Calculated properties

In2Al2As3Sb (Amm2), Zn substitutional on Al (Zn_Al), with 8.33% zinc / WC / calculated gap between filled and empty levels: 0.000 eV
InGa6AsSb6 (Cm) / HSE06 / calculated gap between filled and empty levels: 0.068 eV
Hg3Te2Cl2 (I213), As substituting for Te, 1 in 8 / HSE06 / calculated gap between filled and empty levels: 1.054 eV / net spin moment of the cell: 1 μB / largest spin moment on one atom: 0.263 μB
Al2AsSb (P3m1), neutral As vacancy (V_As) (site 2 of 2), 32-atom simulation cell / rev-vdW-DF2 (remark: doubtful: the moment doesn't fit the electron count, so bands are partly filled on this k-mesh) / calculated gap between filled and empty levels: 0.000 eV
KSnH (P-1), In substitutional on Sn (In_Sn), 1/12 substitution / vdW-DF-cx / calculated gap between filled and empty levels: 0.075 eV
Sn4SeTe3 (P2/c) / optB88-vdW (remark: doubtful: the cell's symmetry or starting geometry may have kept it from a lower structure) / calculated gap between filled and empty levels: 0.026 eV
InAlPSb (R3m) / HSE06 / calculated gap between filled and empty levels: 0.055 eV
SrWO4 (C2/c), vanadium substitutional on Sr, 1/4 substitution / HSE06 / calculated gap between filled and empty levels: 3.364 eV / net spin moment of the cell: 3 μB / largest spin moment on one atom: 2.410 μB
W3MoS5Te3 (Cm), neutral W vacancy (V_W) (site 3 of 3), 24-atom simulation cell / HSE06+D3(BJ) / calculated gap between filled and empty levels: 0.275 eV
YScO3 (R-3), neutral Sc vacancy (V_Sc), 40-atom simulation cell / LC-ωPBE / calculated gap between filled and empty levels: 7.431 eV / net spin moment of the cell: 3 μB / largest spin moment on one atom: 0.715 μB
CdHg4SSe4 (Imm2) / HSE06 / calculated gap between filled and empty levels: 0.190 eV
sanmartinite (ZnWO4), Au substitutional on Zn (Au_Zn), 1/4 substitution / HSE06 / calculated gap between filled and empty levels: 1.247 eV / net spin moment of the cell: 1 μB / largest spin moment on one atom: 0.558 μB
K2PdO2 (Cmc21), neutral Li interstitial (Li_i), 30-atom simulation cell / DD-r²SCANH / calculated gap between filled and empty levels: 2.766 eV / net spin moment of the cell: 1 μB / largest spin moment on one atom: 0.760 μB
Y3Sc2AlN6 (C2/m) / PBEsol / calculated gap between filled and empty levels: 0.114 eV
Ca3TeO6 (P21/c), P substituting for O (site 2 of 3), 1 in 24 / DD-r²SCANH / calculated gap between filled and empty levels: 3.108 eV / net spin moment of the cell: 1 μB / largest spin moment on one atom: 0.476 μB
Sn4Ge3Si5 (Pm), Pb substituting for Sn (next to 2 Si and 2 Sn), 1 in 8 / HSE06 / calculated gap between filled and empty levels: 0.067 eV